{"formula": "Si(100)-2×1 fully terminated by H–Si–Si–H dimers", "case": "reaction Si-H* + PO(OMe)3 → Si-PO(OMe)2* + MeOH (ligand exchange on a hydrogen-ended surface), simulation cell of area 1.18 nm²", "xc": "r2SCAN+rVV10", "surface-normal dipole of the simulation cell at the TS minus that of the surface before reaction (positive outwards) [e Å]": 0.74, "Hirshfeld charge on the reacting Si atom in the transition state [e]": -0.06, "Hirshfeld charge on the reacting H atom in the transition state [e]": 0.09, "Hirshfeld charge on the reacting P atom in the transition state [e]": 0.49, "Hirshfeld charge on the reacting O atom in the transition state [e]": -0.07, "shift in the cell's dipole toward the vacuum after the step and purge of any gaseous product, referenced to the pre-step surface [e Å]": 0.23}